Simulation summary

| compound | system | method | remark | result |
|---|---|---|---|---|
| clean Si(001)-(2×1) surface | band of the Ge-Si stretch of SiH2 bonded to C and Ge (one mode per cell) at the reacting site after the step SiH3CH3(g) → SiH2CH3* + H* (at neighbouring atoms of two dimers in one row (bare Si and bare Ge)), 2.4 nm² per periodic cell | rev-vdW-DF2 | the product may have lower forms | mean length of the bonds involved in the stretch 2.389 Å |
| hydroxylated (-111) face of monoclinic-phase HfO2 with singly coordinated OH at 2.3 nm⁻² and bridging OH at 2.3 nm⁻² | band of the Hf-O stretch of OH bonded to two Hf (mixed with the skeletal bend at Hf bonded to three Cl and three O; one mode per cell) at the reacting site before the step O-H* + O-HfCl3* → (O)2HfCl2* + HCl (earlier: HfCl4 binds at O-H and loses Cl as HCl), 1.3 nm² per periodic cell | r2SCAN+rVV10 | - | mean length of the bonds involved in the stretch 2.146 Å; interatomic force constant along the bond axis, from the Cartesian Hessian 6.4 eV/Å² |
| α-cristobalite SiO2(101) with 4.9 single silanols per nm² | band of the C-C stretch of CH bonded to two C (mixed with the bend of CH bonded to two C; the highest in wavenumber of 4 such; 2 modes per cell) at the reacting site after the step O-H* + SiPh(OMe)3 → O-SiPh(OMe)2* + MeOH, 1.6 nm² cell | DFT-PBEsol | the product may have lower forms | mean length of the bonds involved in the stretch 1.397 Å |
| hydroxylated α-Al2O3(0001) surface with 15.3 bridging OH groups per nm² | band of the antisymmetric Al-O stretch of OH bonded to two Al (mixed with the skeletal bend at Al bonded to six O; bend of OH bonded to two Al; one mode per cell) at the reacting site after the step O-H* + O-HfCl3* → (O)2HfCl2* + HCl (earlier: HfCl4 binds at O-H and loses Cl as HCl), 1.4 nm² per periodic cell | DFT-PBEsol | the product may have lower forms | mean length of the bonds involved in the stretch 1.842 Å |